Simulation summary

- monoclinic HfO2 (P21/c), Ti on Hf's site next to interstitial Li, net spin 0 μB at charge +1 and 1 μB at charge 0: r²SCAN (remark: from an extrapolated curve; such barriers missed their lab check, and real ones can be far lower) classical barrier for electron capture at charge state +1 (configuration-coordinate diagram) 0.16 eV
- β-Ga2O3 (C2/m), Au on Ga's site, on the Ga site with 6 O neighbours at a mean 2.00 Å, net spin 1 μB at charge +1 and 0 μB at charge 0: r²SCAN (remark: the host also self-traps holes; from an extrapolated curve; such barriers missed their lab check, and real ones can be far lower) classical hole-capture energy barrier from the crossing of the configuration-coordinate curves, initial charge 0 0.05 eV
- monoclinic zirconia, interstitial carbon (C_i), spin-polarized, total moment 1 μB at charge state +3 and 0 μB at charge state +2, not the lowest-energy structure but a metastable one at charge state +3: DD-r²SCAN (remark: one charge is never the lowest (negative U); the host also self-traps holes; from an extrapolated curve; such barriers missed their lab check, and real ones can be far lower) classical hole-capture energy barrier from the crossing of the configuration-coordinate curves, initial charge +2 0.00 eV
- w-aluminum nitride, calcium–vacancy complex (CaAl–VAl), spin-polarized, total moment 2 μB at charge state -2 and 1 μB at charge state -3, not the lowest-energy structure but a metastable one at charge state -2: HSE (remark: the pair isn't bound at some charges; the carrier changes its orbital on the way; from an extrapolated curve; such barriers missed their lab check, and real ones can be far lower) classical barrier for electron capture at charge state -2 (configuration-coordinate diagram) 1.54 eV, classical hole-capture energy barrier from the crossing of the configuration-coordinate curves, initial charge -3 1.66 eV